HISS run on Pt5NiGeSi2 (I-4m2), (100) surface, 3.9 Å film finished: density of states within about 0.2 eV of the Fermi level = 0.269 states/eV per atom
GGA-PBEsol run on Zr2MnCu (P4/mmm), (110) surface, 4.5 Å film finished: density of states within about 0.2 eV of the Fermi level = 1.129 states/eV per atom, spin polarisation near the Fermi level = -13.33 %, largest spin moment on one atom = 1.052 μB
v2-sregTM run on (101)-oriented tetragonal Mg₃Au₂In surface (#123), 9.5 Å thick layer (remark: doubtful) finished: density of states within about 0.2 eV of the Fermi level = 0.341 states/eV per atom
PBEsol+SOC run on tetragonal Ni₃In (#139) (remark: doubtful: the average over energy may be far from the value at the Fermi level itself, and can even change the other way) finished: density of states within about 0.2 eV of the Fermi level = 1.345 states/eV per atom
r²SCAN run on La3Bi2Se, (10-10) film, about 12 Å thick (on the ordered crystal's own axes) finished: density of states within about 0.2 eV of the Fermi level = 0.667 states/eV per atom
HSE run on (101)-oriented tetragonal scandium monogermanide surface (#141), 7.6 Å thick layer finished: density of states within about 0.2 eV of the Fermi level = 0.426 states/eV per atom
HSE run on (112̄0)-oriented trigonal CoNi₃Cu₂ surface (#156), 6.2 Å thick layer finished: density of states within about 0.2 eV of the Fermi level = 0.229 states/eV per atom, spin polarisation near the Fermi level = 7.13 %, largest spin moment on one atom = 2.238 μB
HSE run on Ni₂CuIn₂, (112̄0) thin film, ~8 Å thick, indexed on the ordered crystal's axes, outermost In replaced by Ag (remark: doubtful) finished: density of states within about 0.2 eV of the Fermi level = 0.323 states/eV per atom
WC run on tetragonal TaRh₂Zn (#139) finished: density of states within about 0.2 eV of the Fermi level = 0.315 states/eV per atom, mean Fermi velocity = 6.263 10⁵ m/s
r²SCAN+SOC run on (110)-oriented cubic CaLaPdAu surface (#216), 10.2 Å thick layer finished: density of states within about 0.2 eV of the Fermi level = 0.743 states/eV per atom
optPBE-vdW run on (100)-oriented orthorhombic lanthanum titanium trioxide surface, 5.6 Å thick layer finished: density of states within about 0.2 eV of the Fermi level = 0.553 states/eV per atom
WC run on tetragonal YB₂C₂ (#140) finished: density of states within about 0.2 eV of the Fermi level = 0.170 states/eV per atom
PBEsol+SOC run on V2MoMn (Fm-3m) finished: density of states within about 0.2 eV of the Fermi level = 0.604 states/eV per atom
r²SCAN run on VPd5 (Cmmm), (010) surface, 11.4 Å film finished: density of states within about 0.2 eV of the Fermi level = 0.955 states/eV per atom, spin polarisation near the Fermi level = 37.35 %, largest spin moment on one atom = 1.520 μB
r²SCAN run on Hf₂Pd₂Au, (001) thin film, ~10 Å thick, indexed on the ordered crystal's axes, outermost Au replaced by Ag finished: density of states within about 0.2 eV of the Fermi level = 0.728 states/eV per atom
r²SCAN run on YPtPdIn (F-43m), (110) surface, 4.7 Å film finished: density of states within about 0.2 eV of the Fermi level = 0.494 states/eV per atom